DFT results

PBE+D3(BJ) predicts that SnHgSeTe (R3m) has a mean Fermi velocity of 2.579 10⁵ m/s.
PBEsol predicts that CoAg (Pm-3m) (remark: doubtful) has a mean Fermi velocity of 3.120 10⁵ m/s.
Experimentally, As (R-3m) has a Young's modulus of 75.8 GPa. PBEsol predicts that As (Pm-3m) (remark: doubtful) has a mean Fermi velocity of 16.76 10⁵ m/s, a shear modulus (Hill average) of 37.20 GPa, a Young's modulus (Hill average) of 97.68 GPa, an elastic constant C11 of 211.2 GPa, an elastic constant C12 of 24.98 GPa and an elastic constant C44 of 17.88 GPa.
PBEsol gives CsCl-type ZrRu (pressure: 4 GPa) (remark: doubtful) a mean Fermi velocity of 6.539 10⁵ m/s.
r²SCAN+D3(BJ)-ATM predicts that LiAlTe2 (Amm2) has a mean Fermi velocity of 6.167 10⁵ m/s.
r²SCAN predicts that CsK3 (Fm-3m) (remark: doubtful) has a mean Fermi velocity of 5.716 10⁵ m/s.
PBEsol predicts that NiCu (Cmmm) has a mean Fermi velocity of 3.488 10⁵ m/s and an energy relative to the P4/nmm structure of 50.69 meV/atom.
optB88-vdW predicts that InGaNSb (R3m) (remark: doubtful) has a mean Fermi velocity of 4.139 10⁵ m/s.